Computed values

Co [Fm-3m, #225], densely packed step exposing a triangular microfacet (step B) on the (111) facet, no reconstruction, monolayer-high, from the (775) vicinal surface with 13.4 Å wide terraces
functional: GGA-PBEsol
lowering of the step energy by relaxation (per period): 36 meV
number of missing neighbours per period (within 2.94 Å, beyond the terraces'): 2
step period: 2.45 Å
step height: 2.00 Å